Simulation summary

1. amorphous SiO2 with 4.1 OH/nm², band of the O-C stretch of CH2 bonded to C and O (mixed with the C-C stretch of CH3 bonded to C; one mode per cell) at the reacting site after the step O-H* + SiMe3(OEt) → O-SiMe2(OEt)* + CH4, 1.5 nm² cell: r2SCAN+rVV10 (remark: one small patch, and a learned potential made the glass; the product may have lower forms) mean length of the bonds involved in the stretch 1.445 Å, longitudinal interatomic force constant (Cartesian IFC) of the bond 16.9 eV/Å², assigned motion's contribution to the vibrational band 37 %
2. pristine m-HfO2(-111) surface, band of the antisymmetric Si-C stretch of CH3 bonded to Si (mixed with the rock of CH3 bonded to Si; 2 modes per cell) at the reacting site after the step SiMe3(NMe2) → SiMe3* + NMe2*, 1.3 nm² cell: r2SCAN+rVV10 (remark: the product may have lower forms) mean length of the bonds involved in the stretch 1.866 Å, longitudinal interatomic force constant (Cartesian IFC) of the bond 14.8 eV/Å², assigned motion's contribution to the vibrational band 53 %
3. amorphous InGaZnO4 with 6.9 OH/nm², band of the Si-O stretch of O bonded to Ga and Si (one mode per cell) at the reacting site before the step O-SiH2(NEt2)* + H2O → O-SiH2(OH)* + HNEt2 (earlier: SiH2(NEt2)2 binds at O-H and loses NEt2 as HNEt2), 1.2 nm² cell: r2SCAN+rVV10 (remark: one small patch, and a learned potential made the glass) mean length of the bonds involved in the stretch 1.621 Å, longitudinal interatomic force constant (Cartesian IFC) of the bond 27.9 eV/Å², assigned motion's contribution to the vibrational band 58 %
4. Si(100)-(2×1), with one H on each dimer atom, band of the Mo-Si stretch of Si bonded to Mo and three Si (mixed with the motion of the slab's own bonds; one mode per cell) at the reacting site after the step Si-H* + Mo(NtBu)2(NMe2)2 → Si-Mo(NtBu)2(NMe2)* + HNMe2, 1.2 nm² cell: DFT-PBEsol (remark: the product may have lower forms) mean length of the bonds involved in the stretch 2.621 Å
5. β-Si3N4(0001) covered with NH2 (6.0 nm⁻²) and NH (6.0 nm⁻²), band of the Si-N stretch of NH2 bonded to Si (one mode per cell) at the reacting site after the step N-Hf(NH2)(NMe2)2* + NH3 → N-Hf(NH2)2(NMe2)* + HNMe2 (earlier: Hf(NMe2)4 binds at N-H and loses NMe2 as HNMe2, then NH3 replaces the grafted group's NMe2 with NH2, releasing HNMe2), 1.5 nm² cell: r2SCAN+rVV10 (remark: the product may have lower forms) mean length of the bonds involved in the stretch 1.710 Å, longitudinal interatomic force constant (Cartesian IFC) of the bond 21.7 eV/Å²
6. Ge(111) with 100% of its topmost atoms present as Ge–H (one H each), band of the symmetric C-H stretch of CH3 bonded to Si (3 modes per cell) at the reacting site after the step Ge-H* + SiMe3(NMe2) → Ge-SiMe3* + HNMe2, 1.2 nm² cell: r2SCAN+rVV10 (remark: the product may have lower forms) mean length of the bonds involved in the stretch 1.095 Å, longitudinal interatomic force constant (Cartesian IFC) of the bond 29.9 eV/Å²
7. Ir(111), with a quarter layer of O in fcc hollows (2×2), band of the symmetric Pt-C stretch of CH3 bonded to Pt (one mode per cell) at the reacting site after the step Pt(MeCp)Me3 → C9H15Pt* + H* (Pt(MeCp)Me3 dissociates at a C-H bond of the ring's methyl), 1.0 nm² cell: r2SCAN+rVV10 (remark: the product may have lower forms) mean length of the bonds involved in the stretch 2.047 Å, longitudinal interatomic force constant (Cartesian IFC) of the bond 10.8 eV/Å², assigned motion's contribution to the vibrational band 70 %
8. bare Mo(110), band of the antisymmetric Mo-C stretch of C bonded to three Mo and O (mixed with the skeletal bend at C bonded to three Mo and O; one mode per cell) at the reacting site after the step CoCp(CO)2 → Co(C5H5)(CO)* + CO*, 1.1 nm² cell: DFT-PBEsol (remark: the product may have lower forms) mean length of the bonds involved in the stretch 2.280 Å